Simulation summary

At the scalar-relativistic LDA level, an isolated neutral Fe–Fe atom pair (lowest electronic state found, head-on collision, vs. center-of-mass energy) (remark: not checked against measurements) shows a closest-approach distance at 1000 eV of 0.513 angstrom and a closest-approach distance at 3000 eV of 0.3592 angstrom.
According to PBEsol + dilute-defect thermodynamics, hexagonal Zr₄Al₃ [P6/mmm, #191] (Zr excess of 0.2 at.%) (remark: the same calculation in r2SCAN missed its lab check on diffusion in compounds) has an effective diffusion activation energy, Zr vacancy mechanism, c direction, 300 °C, including vacancy formation and migration of 3.12 eV.
According to r2SCAN+rVV10, adsorbed Mo(CO)₆ on a fluorinated monoclinic HfO₂ (-111) surface carrying 18.3 F atoms per nm² (intact molecule, surface coverage 0.76 nm^-2) (remark: not checked against measurements; the surface is metastable, as it has a lower form; a bond of the surface opens) has an adsorption energy E_ads (negative = exothermic) of -0.70 eV.
According to HSE06 on r2SCAN geometries, an O atom (bonded to 1 In, 1 Ga and 1 Zn; 3.51 Å from the defect) at interstitial H (charge -1; as H on metal; nearest metals Zn at 1.6 Å, Zn at 1.8 Å, Ga at 3.0 Å, Zn at 3.4 Å and Zn at 3.4 Å) in amorphous InGaZnO4 (cooled at 3 K/ps) (remark: such values missed their lab check; a learned potential made the glass; usually not the lowest form at this charge; includes a lasting rearrangement of the glass) has a ¹⁷O NMR quadrupolar coupling parameter C_Q of 3.59 MHz.
According to r2SCAN ΔSCF, a carbon-on-oxygen substitution paired with a nitrogen-on-oxygen substitution in alpha-Al₂O₃ (charge +3, atom: Al with 4 O at 1.74 to 1.96 Å, 1 N at 1.99 Å and 1 C at 2.22 Å, 2.0 Å from the defect) (remark: such values missed their lab check, which had only other elements) has an Al 2p core-electron binding energy shift (ΔCEBE) relative to the pristine lattice of 1.53 eV, an initial-state Al 2p binding-energy shift with respect to the pristine crystal of 1.62 eV and a final-state relaxation contribution to the Al 2p BE shift from the perfect-lattice value of -0.09 eV.
At the r2SCAN level, a boron-on-silicon substitution paired with a germanium-on-silicon substitution in β-Si₃N₄ (charge state -1) (remark: such values missed their lab check) shows an initial-state Si 2p core-level binding-energy shift relative to the perfect crystal, averaged over 2 atoms 3.2 Å from the defect center of -0.62 eV, an initial-state Si 2p core-level binding-energy shift relative to the perfect crystal, averaged over 2 atoms 3.3 Å from the defect center of -0.52 eV, a N 1s initial-state CLS (binding-energy scale, perfect-crystal reference) of one atom at a distance of 3.6 Å from the defect centre of -0.66 eV and an initial-state Si 2p core-level binding-energy shift relative to the perfect crystal, averaged over 2 atoms 4.2 Å from the defect center of -0.64 eV.
According to r2SCAN, an O atom (bonded to 3 Ga; 2.83 Å from the defect) at an O vacancy holding two H (charge +2; as one H on metal and a hydroxyl; the missing O was bonded to 3 Ga; nearest metals Ga at 2.0 Å, Ga at 2.2 Å, Ga at 2.6 Å, Ga at 3.2 Å and Ga at 3.4 Å) in amorphous In-Ga oxide (In:Ga = 1:5) (remark: not checked against measurements; a learned potential made the glass; without the cell's charged background, about 0.2 eV higher per unit of positive charge; with the core hole its sign may differ) has an initial-state ΔBE(O 1s) vs. the O mean in the defect-free film of 0.19 eV and an initial-state O 1s core-level binding energy shift relative to the same atom in the defect-free structure of 0.01 eV.
According to ωB97M-V//ωB97X-D3(BJ), gaseous RhOI2⁻ (anion of: diiodooxorhodium) has a ground-state multiplicity of 3.
At the r2SCAN level, a carbon-on-oxygen substitution paired with a hydrogen interstitial in β-Ga₂O₃ (charge +1, at a 3-fold site of O, C1 symmetry, local vibrational mode: the 3rd highest of 4, a bend or wag of H across its bond to O) shows a mode kinetic energy fraction on the defect H of 0.96 and a modal KE fraction (O neighbour, 1.04 Å from defect H) of 0.02.
According to PBE0-D3(BJ), the gas-phase reaction Cr(CO)5(PH3) → Cr(CO)5 + PH3 (remark: this method missed its lab check) has a BDE at 298 K of 155.9 kJ mol⁻¹ and a reaction entropy ΔSr (298 K, 1 bar) of 158 J/(mol K).
At the RPBE//rev-vdW-DF2 level, the surface reaction CH₃C(O)₂CHC(CH₃)O(ads) → acac(ads) + O(ads) on Mo(110) (acac: acetylacetonate) (remark: not checked against measurements) shows an energy of reaction with all species adsorbed separately of -1.43 eV.
According to ωB97M-V//PBE0-D3(BJ) in PySCF, the gas-phase reaction TaF5(NH2Me) → TaF5 + MeNH2 (remark: not checked against measurements) has a BDE at 298 K of 143.6 kJ mol⁻¹.
At the PBEsol level, the band of the antisymmetric C-H stretch of CH3 bonded to C (mixed with the antisymmetric C-H stretch of CH3 bonded to N; 8 modes per cell) at the reacting site after the step Hf(NEtMe)4 → Hf(NEtMe)3* + NEtMe* on bare Si(100), with buckled dimers (p(2×2)) (1.2 nm² cell) (remark: the product may have lower forms) shows a mean bond distance of the stretching bonds of 1.104 angstrom.
At the rev-vdW-DF2 level, solid Hf(C4H9Se)2(C5H5)2 (C4H9Se has SMILES CC(C)(C)[Se-]) (molecular crystal, space group P41212, 4 formula units per primitive cell, hypothetical packing copied from the Zr analogue) shows a mass density of 2.013 g/cm3, a lattice constant a of 9.986 Å, a lattice constant c of 19.222 Å and a wavenumber of the lowest-lying optical phonon at the Brillouin zone center of 14 cm⁻¹.
At the r2SCAN level, an In atom (bonded to 6 O; 3.16 Å from the defect) at an O vacancy holding one H (charge -1; as H on metal; the missing O was bonded to 1 In and 3 Zn; nearest metals Zn at 1.5 Å, Zn at 2.0 Å, Zn at 2.1 Å, In at 2.1 Å and In at 3.5 Å) in a-In-Zn-O (cation ratio In:Zn = 1:3) (remark: not checked against measurements; a learned potential made the glass; it may ionize in a larger cell; metals trap two of the electrons, and in HSE06 such forms are almost never as stable as charge +1; without the cell's charged background, about 0.2 eV higher per unit of positive charge; with the core hole its sign may differ) shows an initial-state ΔBE(In 1s) vs. the In mean in the defect-free film of 0.15 eV and an initial-state In 1s core-level binding energy shift relative to the same atom in the defect-free structure of 0.16 eV.
At the transition-state theory on rev-vdW-DF2//r2SCAN+rVV10 level, (1,3-cyclohexadiene)(p-cymene)ruthenium adsorbed on Cu2O(100) with 5.6 bridging OH per nm² (a model of copper's native oxide) (1.43 nm² cell, gas at 10 Pa) (remark: not checked against measurements; crowded by its periodic images) shows a log10 θ_mol,eq (fractional, non-reactive) at 250 °C of -5.4.
At the r2SCAN level, Fe:HfO₂ in the non-polar Pbcn phase, with Fe on 12.5% of cation sites and compensating V_O on 3.12% of O sites (cell and ions relaxed to zero stress, single Hf₂₈Fe₄O₆₂ SQS cell) (remark: not checked against measurements) shows an energy difference from the polar Pca2_1 phase, E − E(Pca2_1) of 17.0 meV per formula unit.
According to r2SCAN with a full core hole, an O atom (neighbours In at 2.09 Å (which has 5 O), In at 2.19 Å (6 O), In at 2.37 Å (6 O), In at 2.45 Å (6 O)) in a-In–Ga–Zn–O with cation ratio In:Ga:Zn = 5:1:6 (quenched structure 3, no defects, broadening of 1 eV, energy axis shifted so the ZnO peak matches experiment) (remark: such values missed their lab check; a learned potential made the glass) has a photon energy at which the O K-edge absorption cross section first reaches 0.25 Mb of 531.11 eV, an O K-edge XAS intensity-weighted average energy (IWAE, 528–548 eV) of 537.90 eV, an O K-edge NEXAFS peak position (1st of 2) of 532.5 eV and a position of the 2nd of 2 oxygen K-edge absorption peaks of 537.9 eV.
At the r2SCAN+rVV10 level, a 6-atom Cu cluster on Ru(0001), with a full layer of H in fcc hollows (most stable configuration found, no reaction with the surface) (remark: this method missed its lab check) shows an Eb/n relative to isolated adatoms (positive = attractive) of 0.50 eV, a dissociation energy for loss of one atom as an isolated adatom of 0.66 eV, a formation energy per atom relative to the bulk metal of 0.82 eV, a binding energy per atom relative to free atoms (positive = bound) of 3.31 eV and a fragmentation energy into adsorbed clusters of 3 and 3 atoms of 0.38 eV.
According to LAK on r2SCAN geometries, Al-substituted SiGe (F-43m, 0.926% Al occupancy on the Si site, 2.2×10²⁰ cm⁻³) (ordered-alloy model without spin-orbit coupling, periodic arrangement of neutral dopant atoms, undoped bulk r2SCAN cell dimensions) (remark: not checked against measurements) has a M_rms·V_cell for dopant scattering of holes (q = 0.38 Å⁻¹, states 0.14 eV from Ev) of 100 eV Å³.
According to ωB97M-V/SMD//B3LYP-D4, the first transition state in the aqueous cleavage of the Si-N bond of SiF-NH at a corner of the cage Si4(NH)6, whose other corners bear H (a cluster model of silicon nitride) by F⁻ (3 further explicit waters, etchant at 1 mol/L, associative path; at this point: Si-F forms) has a Si-N Wiberg bond order (bond to the leaving group) of 0.73, an IAO atomic charge at the Si centre of 1.82 e, an IAO-derived partial atomic charge on the N being displaced of -1.17 e and a Wiberg index for the partially formed Si-F bond of 0.15.
According to ωB97M-V/SMD//B3LYP-D4 with no outer waters, the aqueous complexation of [Fe(H₂O)₆]²⁺ by C₆H₅O₇³⁻ yielding [Fe(C₆H₅O₇)(H₂O)₃]⁻ plus 3 H₂O (ligand, in any protonation state: citrate) (remark: this method missed its lab check; the method's mean absolute error on like measurements is 8.1 log units) has a log₁₀ K_bind (25 °C) of 19.3 and a ΔG°_rxn(25 °C) of -110.4 kJ mol⁻¹.
According to r2SCAN ΔSCF, a Ga atom (neighbours O at 1.82, 1.83 and 1.85 Å; H at 1.63 Å; nearest metal Ga at 3.23 Å; 1.63 Å from the defect) at an O vacancy holding one H (charge +1; as H on metal; the missing O was bonded to 3 In and 1 Ga; nearest metals Ga at 1.7 Å, In at 2.2 Å, In at 2.5 Å, Ga at 3.3 Å and In at 3.4 Å) in a-In-Ga-O (cation ratio In:Ga = 3:1) (remark: not checked against measurements; a learned potential made the glass; without the cell's charged background, about 0.2 eV higher per unit of positive charge) has a Ga 2p XPS binding energy shift vs. the mean over Ga atoms in the defect-free film of 0.39 eV.
According to r2SCAN+rVV10, the etch step (*O)2SiF2 + HCl(g) → (*O)SiClF2 + *OH (HCl breaking the Si-O back bond; once the site has reacted with 1 HF) on amorphous SiO2 with 4.1 OH per nm² (at a site where one Si atom starts bonded to F at 1.57, F at 1.58, O at 1.59, O at 1.61 Å, 1.45 nm² cell) (remark: not checked against measurements; one patch of a glass that a learned potential made; one site of one small amorphous model; the surface is metastable, as it has a lower form) has an adsorption energy E_ads prior to reaction, with negative values for exothermic adsorption of -0.42 eV, a ΔE_rxn (separated reactants → product) of -0.03 eV and a reaction energy ΔE = E(product) − E(separated reactants), most favorable site found of -0.13 eV.
According to ωB97M-V//ωB97X-D3(BJ), gaseous SeCl(OiPr) (name: chloro(isopropoxo)selenium) (remark: not checked against measurements) has an IP_vert of 8.80 eV, an EA_v of 0.03 eV, an adiabatic electron affinity Eea of 1.68 eV and a vertical electron detachment energy of the anion of 3.55 eV.
According to r2SCAN, Ge on Sb's site at the intrinsic stacking fault on (111) in cubic GaSb [F-43m, #216] (charge state -1) has a Bader charge of Ge at the site nearest the fault plane of -0.35 e, a nearest-neighbour distance of Ge at the site closest to the fault plane of 2.462 angstrom, a QTAIM charge of Ge at a site remote from the fault of -0.35 e and a dNN(Ge) far from the fault of 2.46 angstrom.
At the r2SCAN level, an In atom (neighbours O at 2.15, 2.16, 2.16, 2.19 and 2.29 Å; nearest metal In at 3.13 Å; 2.47 Å from the defect) at an O vacancy (charge +1; the missing O was bonded to 2 In, 1 Ga and 1 Zn; nearest metals Ga at 2.1 Å, In at 2.2 Å, In at 2.5 Å, Zn at 2.5 Å and In at 3.5 Å) in a-In–Ga–Zn–O with cation ratio In:Ga:Zn = 5:1:3 (remark: not checked against measurements; a learned potential made the glass; the structure isn't a minimum in HSE06; it may ionize in a larger cell; this method's Ga and In couplings were 30 to 70% too small in two measured radicals; the isotropic part lacks core polarization; this form is never the stable one in HSE06) shows a ¹¹⁵In isotropic hyperfine coupling constant of 747 MHz, a smallest-magnitude principal value of the ¹¹⁵In hyperfine tensor of 728 MHz, a principal hyperfine parameter Aii of ¹¹⁵In (second largest in magnitude) of 729 MHz and a largest-magnitude eigenvalue of the In-115 hyperfine matrix of 783 MHz.
According to r2SCAN+rVV10, wurtzite Al₀.₈₃Sc₀.₁₇N containing 4.17 at.% yttrium relative to total cations (cell and ions relaxed to zero stress, single Al₃₈Sc₈Y₂N₄₈ SQS cell) has an average Born dynamical charge of Al transverse to the c axis of 2.59 e, a mean Z*zz of Al (z ∥ c) of 2.71 e, an average Born dynamical charge of Y transverse to the c axis of 3.18 e, a mean Z*zz of Y (z ∥ c) of 3.35 e, an average Born dynamical charge of Sc transverse to the c axis of 3.01 e and a mean Z*zz of Sc (z ∥ c) of 3.23 e.
At the HSE06 level, a ruthenium interstitial in A-type La₂O₃ (chemical potentials referenced to the elemental phases) (remark: a lower state may be missing; a hybrid suits this metal reservoir poorly; not checked against measurements) shows an E_f(q = 0, EF = E_VBM) of 4.82 eV.
At the rev-vdW-DF2 level, NH3 adsorbed on Si/Ti-terminated C54-TiSi2(131) (axes a < b < c) (remark: this method missed its lab check) shows an E_ads (negative if bound) of -1.45 eV.
At the PBE0-D3(BJ) level, gaseous Zn(hfac)2 (hfac: hexafluoroacetylacetonato) shows a μ of 0.00 D, a HOMO level of -8.37 eV, a computed HOMO-LUMO energy gap of 5.12 eV, a zero-point energy (ZPE) of 354.7 kJ mol⁻¹, an entropy at 298 K and standard pressure of 717 J/(mol K) and a calculated harmonic wavenumber of the strongest IR absorption band of 1243 cm⁻¹.
At the r2SCAN level, hafnium diffusing by the vacancy mechanism in cubic Ir [Fm-3m, #225] (on the Ir sublattice, in a pair with one Ir vacancy) shows a Bader charge of Hf in the lowest-energy configuration of 1.88 e, a Hf magnetic moment in the lowest-energy configuration of 0.0 Bohr magnetons, a defect relaxation volume in the ground state of -0.4 Å^3 and a closest Hf-Ir contact in the lowest-energy structure of 2.69 angstrom.